DFT results

PBEsol predicts that Cu<sub>3</sub>HgPd<sub>2</sub> (space group P-3m1) (remark: doubtful: the cell and its end members may not have kept one structure) has an enthalpy of mixing ΔH<sub>mix</sub> from the Pm-3m end members PdCu and HgCu of -45.12 meV per atom.